First-principles data

r2SCAN with HSE06 band edges run on Y5ScN6 (space group C2/m), Zr on Y's site, site 4g at 0 0.34 0 (remark: Its formation energy is below zero at every Fermi level, so either the crystal takes up this defect in bulk, or a competing phase that would limit it isn't listed) finished: (+/0) level relative to the valence band maximum = 1.07 eV, (+/0) level's depth below the conduction band minimum = 0.00 eV
PBE0 run on wurtzite AlN (space group P63mc), Mg on Al's site next to Zn on Al's site finished: (+/0) level relative to the valence band maximum = 0.52 eV, (0/-) level relative to the valence band maximum = 0.96 eV, (-/2-) level relative to the valence band maximum = 2.10 eV